Simulation summary

Ga6P4SbAs [Pm], -3.6% biaxial strain in the (001) plane, other dimensions held
functional: PBEsol
remark: doubtful: the gap is so narrow that the bands may be inverted
hole effective mass (harmonic mean over directions): 0.194 m0

W3MoSe6Te2 [P3m1], -1.5% biaxial strain in the (0001) plane
functional: rev-vdW-DF2
hole effective mass (harmonic mean over directions): 1.150 m0

h-BN [P63/mmc], +1.6% uniaxial strain along [11-20], other dimensions held
functional: SCAN
remark: doubtful
hole effective mass (harmonic mean over directions): 0.985 m0

B$_{3}$N$_{2}$P [Cm, monoclinic], [010] axis strained uniaxially by +2.4%
functional: PBE
hole effective mass (harmonic mean over directions): 0.560 m0